Computed values

* ligand swap between (cod)Pt(CH3)2 and SiH2I2 in the gas phase, forming (cod)Pt(CH3)I + SiH2ICH3, cod: 1,5-cyclooctadiene: PBE0-D3(BJ)//ωB97X-D3(BJ) (remark: not checked against measurements; part of the path wasn't followed, so the barrier may be higher) enthalpy of the singlet transition state for step 2 of 2 relative to the separated reactants at 298 K 69.5 kJ mol⁻¹
* baddeleyite (O2Zr), defect pair of a Cl dopant on an O site and a La dopant on a Zr site, charge +1, spin 1/2, on the O site with 3 Zr at a mean 2.09 Å, about C1 symmetry, nucleus: La with 6 O at 2.25 to 2.46 Å and 1 Cl at 2.84 Å, part of the defect, 3.75 Å from the atom with the most spin: PBEsol on HSE06 geometries (remark: this charge is never the stable one) site spin magnetisation (Voronoi-cell integration) 0.000 electrons
* α-quartz GeO2, defect pair of a Hf dopant on a Ge site and a Hf dopant on a Ge site, charge state +1, total spin 1/2, approximate point group C1: DD-PBE0 on HSE06 geometries (remark: a lower, rearranged state exists) spin population summed over all Ge atoms 0.00 electrons, spin population summed over all Hf atoms -0.03 electrons, spin population summed over all O atoms 1.03 electrons
* p(2×2)-O on Ru(0001) at a quarter monolayer in hcp hollows, band of the W-O stretch of O bonded to Ru and W (one mode per cell) at the reacting site after the step WF6 → WF5* + F*, cell area 1.0 nm²: GGA-PBEsol (remark: the product may have lower forms) mean bond length ⟨r⟩ of the stretching bonds 1.777 Å
* α-quartz SiO2(10-10) with 7.6 vicinal OH/nm², C atom (in C5H16NSi, which has no bond to the surface; bonded to 3 H and Si; C-Si 1.86 Å) of reacted SiMe3(NMe2) (turned into C5H16NSi (with H from the slab, with no bond to the surface)), surface coverage 0.76 nm⁻²: r²SCAN on r²SCAN+rVV10 geometries (remark: other products may be lower) ground-state QTAIM charge of C -0.77 e, Bader charge on C in the core-hole state, including the charge of the hole -1.41 e, gain in QTAIM electron population of the adsorbate due to the core hole (exaggerates the charge transfer) 0.06
* gaseous Rh(GeH2Cl)Cl2: PBE0-D3(BJ)//ωB97X-D3(BJ) singlet–triplet energy difference (singlet minus triplet) 13.2 kJ mol⁻¹
* amorphous gallium zinc oxide with an atomic Ga:Zn ratio of 5:1, O atom (neighbours Ga at 1.85 Å (which has 5 O), Ga at 1.87 Å (4 O), Ga at 2.02 Å (5 O); 1.45 Å from the defect) at an O vacancy (charge +2; the missing O was bonded to 3 Ga; nearest metals Ga at 1.8 Å, Ga at 2.0 Å, Ga at 2.4 Å, Ga at 3.2 Å and Ga at 3.2 Å), 1 eV line broadening, absolute energy scale set by the measured peak of ZnO: LAK with a full core hole on r²SCAN geometries (remark: such values missed their lab check; a learned potential made the glass) E_peak (O K-edge XAS, peak 5 of 5) 546.2 eV
* Si-I, defect pair of C on a lattice site and the Co interstitial, spin state with total moment 2 μB for defect charge +1 and 1 μB for defect charge 0: DD-r²SCAN (remark: the pair isn't bound at some charges; from an extrapolated curve; such barriers missed their lab check, and real ones can be far lower) classical electron-capture energy barrier from the crossing of the configuration-coordinate curves, initial charge +1 0.11 eV, classical h⁺ capture barrier (CCD curve crossing, q_initial = 0) 0.03 eV
* CTa2 (No. 164), bound N–vacancy pair, with the vacancy on the Ta site,, N surrounded by 5 Ta and 1 C, with matrix C pushed off the regular sites: r2SCAN meta-GGA (remark: rough, from a coarse k-mesh) Ω_rel -0.6 Å3
* monoclinic HfO2 (P21/c), C on O's site next to a vacancy of O, on the O site with 4 Hf neighbours at a mean 2.20 Å and the O site with 3 Hf neighbours at a mean 2.08 Å, net spin 1 μB at charge +3 and 0 μB at charge +2, in a metastable form at charge +3: HSE06 hybrid DFT (remark: it has rearranged away from the named sites; one charge is never the lowest (negative U); such energies were too low in their lab check) vertical emission energy for radiative electron capture at charge state +3 2.66 eV, Franck-Condon photoionization energy for electron release from charge +2 4.73 eV
* Al(CH3)Cl adsorbed on Al-terminated D023-ZrAl3(110): r²SCAN+rVV10//rev-vdW-DF2 (remark: the same calculation in rev-vdW-DF2 missed its lab check) formation energy taking Al(s), CH4(g), HCl(g) and H2(g) as the reference states -1.67 eV
* substitutional hafnium on an zirconium site in a-ZrB2, mean across local environments, one per site: PBEsol on r²SCAN geometries (remark: not checked against measurements; a learned potential made the glass; sites were chosen for an easy hop of the host's atom) binding energy with an adjacent zirconium vacancy, positive when binding is favorable -0.02 eV, vacancy exchange barrier with a neighboring Zr vacancy 1.54 eV, difference in vacancy-mediated diffusion activation energy from Zr self-diffusion, taken as barrier difference less vacancy binding energy 0.16 eV
* reaction Ru(CO)2* → Ru(CO)* + CO* on Ru/Si-terminated CsCl-type RuSi(110) precovered with 8.2 SiCl per nm², surface cell area 0.97 nm²: optB88-vdW//rev-vdW-DF2 (remark: the same calculation in rev-vdW-DF2 missed its lab check on clean surfaces' barriers; the surface itself rearranges; the layer rearranges into a higher form than its reference, and a lower one may exist; the layer has a lower arrangement that the search missed; the barrier may be too high, as the path starts above the reactants' lowest state; the search may have missed a lower arrangement of the layer; the layer is metastable; no saddle was found on the path) activation energy along the proposed path, from the adsorbed reactant 1.04 eV
* bare bixbyite Y2O3(111), recoil ejection of O from the surface, O recoil at polar 25° from the outward normal, random open azimuth, O outermost with 3 bonds to surface Y atoms, 1.94 nm² slab cell, 0 K: r²SCAN molecular dynamics (remark: not checked against measurements; a weaker kick sends it skimming sideways, and might free it in the end) minimum recoil kinetic energy needed to escape the surface 12.2 eV, recoil threshold energy normalised by the frozen-atom removal energy 1.28
* B2Hf (No. 191), vacancy-mediated Ti diffusion, replacing hafnium, with a hafnium-site vacancy as its partner: r2SCAN meta-GGA QB(Ti, TS) from Bader charge analysis 1.34 e, magnetic moment of Ti at the transition state 0 μB, V_rel (saddle point) 0.1 Å3, shortest Ti–B separation in the transition-state geometry 2.38 Å, shortest Ti–Hf separation in the transition-state geometry 2.63 Å
* wurtzite AlN (No. 186), defect pair of a B dopant on an Al site and a Li dopant on an Al site, charge -1, spin 1/2, about C1 symmetry, nucleus: Al with 4 N at 1.86 to 1.96 Å, 1.96 Å from the atom with the most spin: PBEsol on HSE06 geometries ²⁷Al quadrupolar coupling constant 6.08 MHz, site spin magnetisation (Voronoi-cell integration) 0.002 electrons
* single-layer PtS2 stacked on polar single-layer Al2Te3 with the α-In2Se3 structure, commensurate 2×2/√3×√3 heterobilayer, twist angle 30°, strain applied to the polar layer, whose dipole points away from PtS2 on its 6-fold coordinated face: rev-vdW-DF2 (remark: not checked against measurements) conduction-band offset (CBO) of PtS2 with respect to the polar layer 0.303 eV, vacuum-aligned CBM of PtS2 (vacuum reference below the polar layer) -3.315 eV
* gaseous WO2Me, name: methyldioxotungsten: G0W0@ωB97X-D3(BJ)//ωB97X-D3(BJ) (remark: not checked against measurements) ionization energy of occupied level 1, counted from the highest, degenerate levels grouped 9.1 eV, ionization energy of occupied level 2, counted from the highest, degenerate levels grouped 11.3 eV, ionization energy of occupied level 3, counted from the highest, degenerate levels grouped 11.5 eV, ionization energy of occupied level 4, counted from the highest, degenerate levels grouped 12.6 eV, ionization energy of occupied level 5, counted from the highest, degenerate levels grouped 12.9 eV, ionization energy of occupied level 6, counted from the highest, degenerate levels grouped 13.2 eV
* zinc-blende-type AlN alloyed with In and Lu at cation fractions of 8.33% and 8.33%, respectively, zero pressure, one Al40In4Lu4N48 SQS: r²SCAN+rVV10 effective coordination number of N 3.8, average bond distance of N to its bonded neighbors 1.921 Å
* amorphous indium gallium oxide with an atomic In:Ga ratio of 1:2, Ga atom (neighbours O at 1.91, 1.97, 2.04, 2.09 and 2.34 Å; H at 1.65 Å; nearest metal Ga at 3.04 Å; 1.65 Å from the defect) at interstitial H (charge -1; as H on metal; nearest metals Ga at 1.7 Å, Ga at 1.9 Å, In at 3.3 Å, Ga at 3.4 Å and Ga at 3.4 Å): HSE06 ΔSCF on r²SCAN geometries (remark: not checked against measurements; a learned potential made the glass; usually not the lowest form at this charge; without the cell's charged background, about 0.2 eV higher per unit of positive charge) Ga 2p chemical shift in binding energy, referenced to the average of all Ga sites in the defect-free film -0.34 eV
* corundum (Al2O3), defect pair of a Si dopant on an Al site and a Zn dopant on an Al site, charge +1, spin 1/2, about C1 symmetry, nucleus: Al with 6 O at 1.85 to 1.97 Å, 1.86 Å from the atom with the most spin: r²SCAN on HSE06 geometries ²⁷Al quadrupolar coupling constant 2.94 MHz, site spin magnetisation (Voronoi-cell integration) -0.003 electrons
* amorphous gallium zinc oxide with an atomic Ga:Zn ratio of 1:2, O atom (bonded to 2 Ga and 2 Zn; 2.52 Å from the defect) at an O vacancy with one H 3.9 Å away (charge -1; as H on metal; the missing O was bonded to 1 Ga and 3 Zn; the metals nearest to the vacant site are Zn at 1.5 Å, Zn at 1.6 Å, Zn at 1.8 Å, Zn at 2.0 Å and Zn at 3.3 Å): r2SCAN meta-GGA (remark: not checked against measurements; a learned potential made the glass; metals trap two of the electrons, and in HSE06 such forms are almost never as stable as charge +1; without the cell's charged background, about 0.2 eV higher per unit of positive charge; with the core hole its sign may differ) initial-state O 1s binding energy relative to the average for oxygen in the defect-free film 0.03 eV, O 1s binding energy shift in the initial-state approximation, relative to the same atom without the defect 0.18 eV
* a shorted capacitor of tetragonal (P4mm) BaTiO3 (001) between Pt(001) electrodes, 17 cation planes thick, ending in BaO, fcc Pt strained to fit the film, abrupt single-domain model, with Pb in place of all the outermost cations at its top interface, polarized away from the top interface, at the interface that the polarization points away from: r²SCAN+rVV10 (remark: not checked against measurements) areal number density of film O to electrode Pt contacts 6.4 per nm², shortest distance from a film oxygen atom to an electrode platinum atom 2.07 Å, mean interfacial bond length between film O and electrode Pt 2.07 Å, areal number density of film Pb to electrode Pt contacts 6.4 per nm², shortest distance from a film lead atom to an electrode platinum atom 2.69 Å, mean interfacial bond length between film Pb and electrode Pt 2.69 Å
* β-Ga2O3 (No. 12), defect pair of a Fe dopant on a Ga site and a Zn dopant on a Ga site, charge 0, spin 2, on the Ga site with 4 O at a mean 1.84 Å and the Ga site with 6 O at a mean 2.00 Å, about C1 symmetry, nucleus: O with 3 Ga at 1.86 to 2.06 Å and 1 Fe at 2.13 Å, 2.13 Å from the atom with the most spin: PBEsol on HSE06 geometries ¹⁷O Fermi contact term -11.6 MHz, axial component of the ¹⁷O hyperfine tensor, (A∥ − A_iso)/2 -3.21 MHz, eQV_zz/h at the ¹⁷O nucleus -2.20 MHz, site spin magnetisation (Voronoi-cell integration) 0.076 electrons
* [Fe(C6H4O2)3]3− in water, octahedral, sextet, ligand bound by 6 phenolic O; ligand, in any protonation state: catecholate: B3LYP-D4/C-PCM with 12 explicit outer waters mean interatomic distance from Fe to the ligand's phenolic O 2.049 Å, H-bond count with outer waters (solute as donor) 0.00, number of H-bonds accepted by the solute from the outer waters 9
* the reaction WOF4* → WF4* + O* on Si-terminated tetragonal WSi2(112) precovered with 5.6 I per nm², 1.24 nm² cell: rev-vdW-DF2 (remark: this method missed its lab check on clean surfaces' barriers; the layer has a lower arrangement that the search missed; the surface itself rearranges; the layer rearranges into a higher form than its reference, and a lower one may exist; may include a further rebuilding of the surface; DFT didn't follow the whole path; it binds differently on the clean surface; the clean surface's value is doubtful) transition-state destabilization relative to the clean surface, both energies referenced to the gas (positive = less stable) 1.26 eV
* vacant O site near the boundary between non-crystalline La2O3 and non-crystalline SiO2, layer: amorphous La2O3, distance from interface 1: 2.4 Å, bonded atoms: 3 La: r2SCAN meta-GGA (remark: one site in one model; a lower structure may be missing; the same calculation in HSE06 missed its lab check) (+2/+1) charge transition level above the VBM of amorphous La2O3 2.47 eV
* β-N4Si3, defect pair of a C dopant on a Si site and a Hf dopant on a Si site, charge -1, spin 1/2, about Cs symmetry, nucleus: Si with 4 N at 1.73 to 1.78 Å, 2.89 Å from the atom with the most spin, mean of 2 alike: DD-PBE0 on HSE06 geometries site spin magnetisation (Voronoi-cell integration) 0.023 electrons
* amorphous In-Zn oxide (In:Zn = 1:2), O atom (neighbours Zn at 1.90 Å (which has 4 O), Zn at 2.01 Å (5 O), In at 2.10 Å (5 O)), defect-free, quenched sample 1, 1 eV broadening, energy scale calibrated to ZnO's measured peak: r²SCAN with a full core hole (remark: not checked against measurements; a learned potential made the glass) O K-edge absorption cross section at the 1st of 4 peaks 1.04 Mb, O K-edge absorption cross section at the 2nd of 4 peaks 0.60 Mb, peak absorption cross section σ_peak at the oxygen K edge (3rd peak out of 4) 0.60 Mb, absolute height of the 4th of 4 oxygen K-edge XAS peaks 0.56 Mb
* aqueous cleavage of the Si-Si bond of SiH2-Si on an edge of a ten-atom cage cut from silicon and capped with H, as on a (100) face (a cluster model of silicon) by acid hydrolysis with H3O⁺, 1 M etchant, +3 explicit H2O, direct reaction, no adduct formed: LC-ωPBE-D3(BJ)/SMD//B3LYP-D4 (remark: this method missed its lab check; the change with temperature is unreliable; probably too high, as the hydronium must stay beside the bond) base-10 logarithm of the per-bond Eyring rate in s⁻¹ at 80 °C and an etchant concentration of 1 mol L⁻¹ -15.6, base-10 logarithm of the per-bond Eyring rate in s⁻¹ at 160 °C and an etchant concentration of 1 mol L⁻¹ -12.2
* aqueous-phase B–O bond breaking in the BF2-OSi(OH)3 borosilicate-glass cluster model by anionic OH⁻ with N(CH3)4⁺, microsolvated by 3 additional H2O, c(preassociated etchant) = 1 mol/L, associative path: ωB97M-V/C-PCM//B3LYP-D4 (remark: this method missed its lab check) Gibbs free energy barrier at 25 °C (largest rise from the reactants or any preceding minimum) 124.1 kJ mol⁻¹, log10 of the per-bond transition state theory rate in s⁻¹ at 25 °C with 1 M preformed etchant complex -8.9
* the reaction Ir(MeCp)(chd)* → Ir(cyclo[C(CH2)CHCHCHCH])(chd)* + H* on Ir(211) precovered with 7.7 CO per nm², 1.82 nm² cell, chd: 1,3-cyclohexadiene: r²SCAN+rVV10//rev-vdW-DF2 (remark: the same calculation in rev-vdW-DF2 missed its lab check on clean surfaces' barriers; it binds differently on the clean surface) transition-state destabilization relative to the clean surface, both energies referenced to the gas (positive = less stable) 2.21 eV